Within EAM (force field), orthorhombic TiCu3Al [Cmcm, No. 63] is found to have a volume per atom of 14 Å³ per atom.
rhombohedral COTe [R3m, No. 160] (under 1 GPa pressure) was studied in r2SCAN+D3(BJ), where its hole conductivity effective mass (directional harmonic mean) equals 1.251 m0.
trigonal HfSnS2Te2 [P-3m1, No. 164] ((0001)-plane biaxial strain: -2%) was studied in r2SCAN+D3(BJ), where its D(E) averaged from about 0.2 eV below to about 0.2 eV above EF equals 0.190 states/eV per atom and its average in-plane stress (tensile positive) equals -2.689 GPa.
Within LAK, tetragonal Pb4CdS5 [I4, No. 79] is found to have a hole conductivity effective mass (directional harmonic mean) of 0.500 m0.
MnCu2Ga [Fm-3m] (started as Fm-3m) was studied in PBEsol, where its D(E) averaged from about 0.2 eV below to about 0.2 eV above EF equals 0.328 states/eV per atom, its average Fermi velocity equals 7.452 10⁵ m/s, its spin polarisation near the Fermi level equals 0.68 %, its modulus of rigidity (Hill average) equals 34.97 GPa, its Hill Young's modulus EH equals 96.80 GPa and its elastic stiffness coefficient c11 equals 143.0 GPa.
tetragonal CaLaZn [I4mm, No. 107] (uniaxial [100] strain of +1.6%, laterally clamped) was studied in r2SCAN, where its D(E) averaged from about 0.2 eV below to about 0.2 eV above EF equals 0.891 states/eV per atom, its average Fermi velocity equals 2.724 10⁵ m/s, its total energy per atom referenced to zero strain equals 1.399 meV atom⁻¹ and its uniaxial stress (+ tensile, − compressive) equals 0.886 GPa.
Within rVV10, monoclinic C6H15N3O7 [P21, No. 4] is found to have a shortest O–X distance (X in the first shell) of 1.087 Å and a maximum first-shell bond length around oxygen of 1.405 Å.
Cs2MnF6 [P-3m1] (+2% biaxial strain in the (0001) plane) was studied in PBEsol+SOC, where its max. atomic spin moment ms equals 2.698 μ_B and its maximum magnitude of the site-projected orbital moment equals 0.025 μ_B.
cubic TaW2Pt [Fm-3m, No. 225] was studied in PBEsol, where its formation enthalpy equals 0.2 eV per atom.
Within rVV10, monoclinic ordered InSbSe1.5Te1.5 [P2/m, No. 10] is found to have a D(E) averaged from about 0.2 eV below to about 0.2 eV above EF of 0.311 states/eV per atom.
MnCu5As [P4/mmm] (at 20 GPa) was studied in PBEsol+SOC, where its D(E) averaged from about 0.2 eV below to about 0.2 eV above EF equals 0.533 states/eV per atom, its max. atomic spin moment ms equals 3.440 μ_B and its maximum magnitude of the site-projected orbital moment equals 0.008 μ_B.
Within TASK, orthorhombic Dy2FeRu3Si4 [C222, No. 21] is found to have a D(E) averaged from about 0.2 eV below to about 0.2 eV above EF of 1.317 states/eV per atom, a spin polarisation near the Fermi level of -69.91 % and a max. atomic spin moment ms of 4.693 μ_B.